DFT results

LDA gives tetragonal MnAgZn(1 0 0) (space group P4/nmm, no. 129) (4.2 Å thick layer) (remark: doubtful: it includes the strain energy of another functional's geometry) a surface energy σ of 2.45 J/m².
HSE12 gives hexagonal MgFe2(10-10) (space group P63/mmc, no. 194) (12.4 Å thick layer) (remark: doubtful: it includes the strain energy of another functional's geometry) a surface energy σ of 1.17 J/m².
PBEsol gives cubic CrMnCoSi(1 1 0) (space group F-43m, no. 216) (5.9 Å thick layer) (remark: doubtful) a surface energy σ of 2.72 J/m².
HSE06 predicts that tetragonal BaPdP(1 0 0) (space group I41md, no. 109) (8.7 Å thick layer) (remark: doubtful: it includes the strain energy of another functional's geometry) has a surface energy σ of 0.74 J/m².
r2SCAN gives monoclinic Co2Pd3Ni4(0 0 1) (space group C2/m, no. 12) (11.0 Å thick layer) a surface energy σ of 2.01 J/m².
r2SCAN predicts that hexagonal CsLuTe2(11-20) (space group P63/mmc, no. 194) (8.8 Å thick layer) has a surface energy σ of 0.36 J/m².
HSE06 gives orthorhombic Cs2SnBrI3(1 0 0) (space group Immm, no. 71) (5.8 Å thick layer) (remark: doubtful: the k-mesh, or the interpolation on it, may be too coarse) a surface energy σ of 0.06 J/m².
PET-OMat-S (machine-learned potential) predicts that tetragonal LaFeSn3(1 0 0) (space group I4mm, no. 107) (9.3 Å thick layer) has a surface energy σ of 0.75 J/m².
r2SCAN gives hexagonal Ti2FeAl3(10-10) (space group P63/mmc, no. 194) (13.1 Å thick layer) (remark: doubtful: it includes the strain energy of another functional's geometry) a surface energy σ of 1.71 J/m².
PET-OMat-S (machine-learned potential) gives monoclinic Pt4Ag(0 0 1) (space group C2/m, no. 12) (12.0 Å thick layer) a surface energy σ of 1.92 J/m².
r²SCAN+rVV10 predicts that cubic MnPd2Sn(1 1 0) (space group Fm-3m, no. 225) (4.5 Å thick layer) has a surface energy σ of 1.33 J/m².
r2SCAN gives orthorhombic HfZr2N(0 1 0) (space group Immm, no. 71) (8.8 Å thick layer) a surface energy σ of 1.81 J/m².
PBEsol+U predicts that the (010) surface of Sc2TiO5 (space group Cmcm) (10.2 Å film) (remark: doubtful: it includes the strain energy of another functional's geometry) has a surface energy σ of 1.19 J/m².
mBEEF predicts that orthorhombic CrPdAs(0 1 0) (space group Pnma, no. 62) (3.8 Å thick layer) (remark: doubtful: it includes the strain energy of another functional's geometry) has a surface energy σ of 1.02 J/m².
N12 gives orthorhombic Zn5S3Se2(1 0 0) (space group Imm2, no. 44) (5.8 Å thick layer) (remark: doubtful: it includes the strain energy of another functional's geometry) a surface energy σ of 0.38 J/m².
PBEsol predicts that monoclinic ZrNbNiP(0 1 0) (space group P21/m, no. 11) (7.1 Å thick layer) has a surface energy σ of 2.52 J/m².
r²SCAN+SOC predicts that rhombohedral Pt6Ga8Si(0001) (space group R-3, no. 148) (10.5 Å thick layer) (remark: doubtful: it includes the strain energy of another functional's geometry) has a surface energy σ of 1.19 J/m².
HSE03 predicts that cubic TaSn(0 0 1) (space group P213, no. 198) (5.4 Å thick layer) (remark: doubtful: it includes the strain energy of another functional's geometry) has a surface energy σ of 1.36 J/m².
HISS+SOC predicts that monoclinic Y2Sc5N7(1 0 0) (space group C2/m, no. 12) (10.2 Å thick layer) (remark: doubtful: it includes the strain energy of another functional's geometry) has a surface energy σ of 1.52 J/m².
r2SCAN predicts that monoclinic V8AlGe2(1 1 0) (space group C2/m, no. 12) (7.9 Å thick layer) has a surface energy σ of 2.72 J/m².
PBEsol predicts that trigonal RhCu3Al6(11-20) (space group P3m1, no. 156) (8.3 Å thick layer) has a surface energy σ of 1.45 J/m².
r2SCAN predicts that orthorhombic Ta6RhPt5(0 0 1) (space group Immm, no. 71) (5.9 Å thick layer) has a surface energy σ of 2.66 J/m².
PBEsol predicts that the (11-20) surface of Cs3F2Cl (space group P-3m1) (11.0 Å film) has a surface energy σ of 0.20 J/m².
r2SCAN predicts that the (010) surface of MgY2Te4 (space group C2/m) (4.3 Å film) has a surface energy σ of 0.34 J/m².